tetragonal Cs₂InCl₅ [No. 123] / r2SCAN / ΔEf: -1.90 eV per atom
monoclinic TaHfW₄ [No. 12], using the TaNbW₄ cell parameters / PBEsol / density of electronic states g(E) within roughly 0.2 eV on either side of the Fermi level: 0.586 states/eV per atom
hexagonal ZrRuSi [No. 189] / PBEsol / density of electronic states g(E) within roughly 0.2 eV on either side of the Fermi level: 0.450 states/eV per atom
monoclinic PbTiAs₂O₈ [No. 12], (010) in-plane biaxial strain of +1.5% / PBEsol / me*: 1.12 m0
cubic ordered Nb₃As₀.₇₅P₀.₂₅ [No. 202] / r2SCAN / density: 8.561 g/cm³ / average distance from each atom to its closest neighbor: 2.620 Å / cell length a: 10.21 Å / mean Nb-site bond distance (CN = 14): 2.966 Å
cubic Co₃Si [No. 221] / RPA@PBEsol (remark: doubtful: it includes the strain energy of another functional's geometry) / ΔEf: -0.16 eV per atom
tetragonal Ba₃Ni₂O₆ [No. 139], (100) in-plane biaxial strain of -2.4% / HLE17 / net magnetization: 0.18 Bohr magnetons per atom
hexagonal VNbCo₆ [No. 187] / rVV10 / cell volume per atom: 11.6 Å3/atom